{"formula": "Si22C22O33H66 supercell representing low-k OSG (SiCOH) with one terminal methyl per Si", "case": "reaction Si-CH3 + H2S → Si-SH + CH4 of one molecule with one Si-CH3 bond, attack on Si bonded to 3 O and 1 C, cleaving one 1.84 Å bond to C that carries 3 H and 1 Si, at 111°, 111° and 112° to that bond, site chosen for low TS energy", "xc": "r2SCAN+rVV10", "remark": "the glass is a bond-switching model", "ΔE_ZPE (free gas + empty glass → pre-reactive complex) [eV]": 0.05, "zero-point correction to E_TS, with the free gas and the empty glass as reference [eV]": 0.02, "zero-point contribution to the reaction energy (referenced to the isolated molecule and the empty glass, by-product in the gas phase) [eV]": 0.07}
{"formula": "homogeneous gas reaction in which Ta(C2H5)(CH3)3Cl and Zn(C2H5)2 swap ligands to yield Ta(C2H5)2(CH3)3 and Zn(C2H5)Cl", "xc": "PW6B95-D3(BJ)//ωB97X-D3(BJ)", "remark": "not checked against measurements", "ΔH_rxn at 298 K [kJ/mol]": 18.4}
{"formula": "bare AlN(10-10) surface", "case": "surface N atom (bonded to 3 Al, and to Al of the adsorbate; level with the adsorbate-free surface's top heavy atom) beside intact adsorbed AlEt3, surface coverage 1.08 nm⁻²", "xc": "r2SCAN+rVV10", "remark": "partly dissociated, with a bond stretched by over 18%; at best metastable, as a reacted form is lower", "min. N-Al bond distance [Å]": 1.87, "length of the longest nitrogen–aluminum bond [Å]": 1.90, "distance from surface N to the bonded Al atom of the adsorbate [Å]": 1.86}
{"formula": "otherwise hydrogen-terminated Si(110) surface", "case": "reaction SnH3* + H* → SnH2* + H2(g) (elimination from an adsorbed fragment; the group's H leaves with the other site's H) at two bonded surface atoms (Si-SnH3 and Si-H), cell area 1.25 nm²", "xc": "HSE06-D3(BJ)//r2SCAN+rVV10", "remark": "not checked against measurements", "energy barrier [eV]": 1.91}
{"formula": "layer of I atoms on the Al-terminated (110) facet of D0₂₃-type ZrAl3", "case": "supercell area of 1.47 nm²", "xc": "r2SCAN+rVV10//rev-vdW-DF2", "remark": "not checked against measurements", "mean formation energy per adsorbate at 0.7 per nm², against I2(g) [eV]": -2.12, "mean formation energy per adsorbate at 2.0 per nm², against I2(g) [eV]": -2.13, "mean formation energy per adsorbate at 2.7 per nm², against I2(g) [eV]": -2.03, "mean formation energy per adsorbate at 4.1 per nm², against I2(g) [eV]": -1.94, "mean formation energy per adsorbate at 4.8 per nm², against I2(g) [eV]": -1.87, "mean formation energy per adsorbate at 5.4 per nm², against I2(g) [eV]": -1.79}
{"formula": "cubic Y2O3", "case": "H_{i}–N_{O} pair, charge -1, spin 1/2, about C1 symmetry, nucleus: Y with 6 O at 2.27 to 2.35 Å, 3.76 Å from the atom with the most spin", "xc": "DD-PBE0 on HSE06 geometries", "remark": "this charge is never the stable one", "∫(ρ↑ − ρ↓) dV over the atom's Voronoi cell [electrons]": 0.136}
{"formula": "clean Ag(111) single-crystal surface", "case": "ordered monolayer of C6H6O (R-OH → RO* + ½ H2, R = phenyl)", "xc": "BEEF-vdW on rev-vdW-DF2 geometries", "remark": "this kind of calculation missed its lab check", "packing density with the lowest energy per molecule among 3.47, 3.97 and 4.63 [molecules/nm²]": 4.63}
{"formula": "α-cristobalite SiO2(101) terminated by 4.9 non-geminal single silanol groups per nm²", "case": "reaction O-GeH3* + O3 → O-GeH2(OOOH)* (oxidant's insertion; following O-H* + Ge2H6 → O-GeH3* + GeH4; the grafted Ge is bonded to one O of the surface; GeH3 = germyl), 1.63 nm² supercell", "xc": "r2SCAN+rVV10", "q_Bader of the reacting Ge atom at the TS [e]": 1.61, "q_Bader of the reacting H atom at the TS [e]": -0.12}